[r²SCAN] Sr2InNbO6 [P21/c]: electron band mass = 1.80 m₀
[r²SCAN] Ba3B6O11(OH)2 [Pc]: electron band mass = 0.96 m₀
[r²SCAN+U] Ba2GdUO6 [Fm-3m]: electron band mass = 2.50 m₀
[r²SCAN+rVV10] Ho2BaS4 [No. 62]: electron band mass = 0.50 m₀
[r²SCAN+rVV10] AlAg2SbTe4 [No. 82]: electron band mass = 0.94 m₀
[r²SCAN+rVV10] CaNTe [P21/c]: electron band mass = 1.50 m₀
[r²SCAN+rVV10] weissbergite (thallium antimony sulfide): electron band mass = 0.72 m₀
[r²SCAN] BaAgP3O9 [P212121]: electron band mass = 0.56 m₀
[r²SCAN+rVV10] CsPbPSe4 [Pnma]: electron band mass = 0.83 m₀
[r²SCAN+U] ZnNiF4 [P-1]: electron band mass = 0.70 m₀
[r²SCAN] rhombohedral sodium hexafluoroarsenate [No. 148]: electron band mass = 0.98 m₀
[r²SCAN] CdIrLiH6 [No. 216]: electron band mass = 0.56 m₀
[r²SCAN+rVV10] C14H12O3 [No. 2]: electron band mass = 4.00 m₀
[r²SCAN+rVV10] C16H28N10NiO10 [P-1]: electron band mass = 43.00 m₀
[r²SCAN] 6H-ZnSe [P63mc]: electron band mass = 0.13 m₀; vs experiment: ZnSe (zincblende, F-43m): electron mass = 0.17 m_e (300 K, density-of-states)
[r²SCAN+U+rVV10] NiC4O4·6H2O [No. 14]: electron band mass = 3.60 m₀